DFT results

r²SCAN+U+rVV10 run on YMoSbO6 (P-421m) finished: ρ = 5.24 g cm⁻³, energy above the convex hull of competing phases = 87 meV/atom
r²SCAN+rVV10 run on Ge2 K1 Li1 S6 Y2 (P21/m) finished: ρ = 3.35 g cm⁻³, energy above the convex hull of competing phases = 85 meV/atom, atomisation energy per atom = 4.64 eV/atom